DFT results

compound & space group & functional & remark & E_f [eV per atom] \\
\hline
Bi₂PS₂ & C2/m & MACE-MPA-0 (machine-learned potential) & - & -0.20 \\
Mn6GaSn & P4/mmm & DFT (r2SCAN) & not the ground state; doubtful & -0.04 \\